First-principles data

| formula | symmetry | system | method | remark | result |
|---|---|---|---|---|---|
| LiLa2FeO6 | R-3 | Ti atom occupying a Li lattice site (Ti_Li), 1 out of 4 | GGA-PBEsol | not the ground state | calculated energy separation between the highest filled and lowest empty states 0.000 eV |
| IrRh5Pt4 | P4/mmm | - | r²SCAN | - | average DOS within approximately ±0.4 eV of the Fermi level 1.450 states/eV per atom |